Computed values

Ca2Ag6Zn (P-3m1) was studied in PET-MAD-S 1.6 (machine-learned potential), where its shear modulus (VRH average) equals 14.70 GPa, its aggregate Young's modulus Y (VRH) equals 40.91 GPa, its C11 equals 91.19 GPa, its C12 equals 46.16 GPa, its C13 equals 54.35 GPa and its C33 equals 75.02 GPa.
Ir2 Sc12 Se1 Te3 (P-6) was studied in PET-OMAD-S (machine-learned potential), where its shear modulus (VRH average) equals 36.46 GPa, its aggregate Young's modulus Y (VRH) equals 94.47 GPa, its highest Gamma-point phonon wavenumber of the calculated cell equals 268.8 cm⁻¹, its ΔE_mix vs. P-62m Sc6IrTe2 and P-62m Sc6IrSe2 equals 3.038 meV/atom, its polycrystalline Poisson's ratio ν (Hill average) equals 0.295 and its polycrystalline longitudinal sound velocity equals 4.529 km s⁻¹.
Within DFT (PBEsol), Cm3CdO4 (Pm-3m) (remark: not the ground state) is found to have a shear modulus (VRH average) of 47.65 GPa, an aggregate Young's modulus Y (VRH) of 127.5 GPa, a highest Gamma-point phonon wavenumber of the calculated cell of 333.9 cm⁻¹, a maximum site-projected spin moment of 6.195 Bohr magnetons, a mixing energy relative to CmO and CdO in the Fm-3m structure of 38.54 meV/atom and a polycrystalline Poisson's ratio ν (Hill average) of 0.338.
Within PET-OMat-S (machine-learned potential), Sc4AsTe4 (C2/m) is found to have a shear modulus (VRH average) of 33.71 GPa, an aggregate Young's modulus Y (VRH) of 81.95 GPa, a polycrystalline Poisson's ratio ν (Hill average) of 0.216, a polycrystalline longitudinal sound velocity of 4.187 km s⁻¹, a polycrystalline transverse sound velocity of 2.521 km s⁻¹ and a ΘD (elastic) of 278.0 K.
Within PET-MAD-S 1.6 (machine-learned potential), HfPdGa2 (Pnma) is found to have a shear modulus (VRH average) of 67.19 GPa, an aggregate Young's modulus Y (VRH) of 172.5 GPa, a polycrystalline Poisson's ratio ν (Hill average) of 0.283, a polycrystalline longitudinal sound velocity of 4.541 km s⁻¹, a polycrystalline transverse sound velocity of 2.497 km s⁻¹ and a ΘD (elastic) of 326.5 K.
Within MACE-MPA-0 (machine-learned potential), Ba1 Cu2 O6 Sr3 (C2) is found to have a shear modulus (VRH average) of 50.74 GPa, an aggregate Young's modulus Y (VRH) of 128.8 GPa, a highest Gamma-point phonon wavenumber of the calculated cell of 472.3 cm⁻¹, a ΔE_mix vs. Immm Ba2CuO3 and Immm Sr2CuO3 of 18.82 meV/atom, a polycrystalline Poisson's ratio ν (Hill average) of 0.270 and a polycrystalline longitudinal sound velocity of 5.397 km s⁻¹.
Ag1 S1 Se2 Ta1 (Cmc21) was studied in PET-OMAD-S (machine-learned potential), where its shear modulus (VRH average) equals 28.77 GPa, its aggregate Young's modulus Y (VRH) equals 77.13 GPa, its highest Gamma-point phonon wavenumber of the calculated cell equals 345.9 cm⁻¹, its ΔE_mix vs. Cmcm AgTaS3 and Cmcm AgTaSe3 equals 6.411 meV/atom, its polycrystalline Poisson's ratio ν (Hill average) equals 0.340 and its polycrystalline longitudinal sound velocity equals 3.822 km s⁻¹.
Cd2 Hg1 O3 (Imm2) was studied in DFT (LDA), where its shear modulus (VRH average) equals 7.99 GPa, its aggregate Young's modulus Y (VRH) equals 23.42 GPa, its polycrystalline Poisson's ratio ν (Hill average) equals 0.465, its polycrystalline longitudinal sound velocity equals 3.887 km s⁻¹, its polycrystalline transverse sound velocity equals 0.996 km s⁻¹ and its ΘD (elastic) equals 133.6 K.
Au6 In3 Sb2 (P21/c) was studied in PET-OMat-S (machine-learned potential), where its shear modulus (VRH average) equals 10.89 GPa, its aggregate Young's modulus Y (VRH) equals 31.00 GPa, its polycrystalline Poisson's ratio ν (Hill average) equals 0.423, its polycrystalline longitudinal sound velocity equals 2.633 km s⁻¹, its polycrystalline transverse sound velocity equals 0.961 km s⁻¹ and its ΘD (elastic) equals 114.8 K.
Within SevenNet-0 (machine-learned potential), Al3 Ge2 Hf3 Pt1 (P-62m) is found to have a shear modulus (VRH average) of 23.60 GPa, an aggregate Young's modulus Y (VRH) of 66.17 GPa, a C11 of 138.0 GPa, a C12 of 96.19 GPa, a C13 of 98.65 GPa and a C33 of 152.2 GPa.
Within rVV10, Sb2S2Te (R3m) is found to have a shear modulus (VRH average) of 22.06 GPa, an aggregate Young's modulus Y (VRH) of 55.85 GPa, a C11 of 87.82 GPa, a C12 of 27.50 GPa and a C13 of 24.85 GPa.
Ag1 Pd5 Sc4 (P4/mmm) was studied in PET-OMat-S (machine-learned potential), where its shear modulus (VRH average) equals 32.47 GPa, its aggregate Young's modulus Y (VRH) equals 88.72 GPa, its C11 equals 136.0 GPa, its C12 equals 106.8 GPa, its C13 equals 96.27 GPa and its C33 equals 127.5 GPa.
Hf1 O1 Zr1 (P3m1) was studied in SevenNet-0 (machine-learned potential), where its shear modulus (VRH average) equals 54.00 GPa, its aggregate Young's modulus Y (VRH) equals 151.1 GPa, its C11 equals 376.2 GPa, its C12 equals 244.5 GPa, its C13 equals 159.4 GPa and its C33 equals 380.8 GPa.
Co1 La2 O6 Rh1 (R-3) was studied in PET-OMat-S (machine-learned potential), where its shear modulus (VRH average) equals 44.86 GPa, its aggregate Young's modulus Y (VRH) equals 121.9 GPa, its C11 equals 221.8 GPa, its C12 equals 137.2 GPa, its C13 equals 97.93 GPa and its C33 equals 194.8 GPa.
Within MACE-MPA-0 (machine-learned potential), La2 Pd2 Pt1 (Immm) is found to have a shear modulus (VRH average) of 22.58 GPa, an aggregate Young's modulus Y (VRH) of 61.44 GPa, a polycrystalline Poisson's ratio ν (Hill average) of 0.361, a polycrystalline longitudinal sound velocity of 3.263 km s⁻¹, a polycrystalline transverse sound velocity of 1.523 km s⁻¹ and a ΘD (elastic) of 178.5 K.
CaPdGe (P21/c) was studied in PET-MAD-S 1.6 (machine-learned potential), where its shear modulus (VRH average) equals 28.72 GPa, its aggregate Young's modulus Y (VRH) equals 75.01 GPa, its polycrystalline Poisson's ratio ν (Hill average) equals 0.306, its polycrystalline longitudinal sound velocity equals 4.168 km s⁻¹, its polycrystalline transverse sound velocity equals 2.204 km s⁻¹ and its ΘD (elastic) equals 267.9 K.